We ran r2SCAN meta-GGA on quartz (SiO$_2$) in P3$_2$21 and found that its energy relative to the P6222 structure is -8.23 meV/atom.